{"formula": "epsilon-FeSi", "sg": "P2_13, no. 198", "case": "Ti substituting for Fe, 1 in 16", "xc": "DFT (PBEsol)", "substitution energy [eV]": 0.27}
{"formula": "SnGeS2Se2", "sg": "P2_1/m, no. 11", "case": "Si substituting for Sn, 1 in 4", "xc": "r²SCAN+rVV10", "substitution energy [eV]": 0.10}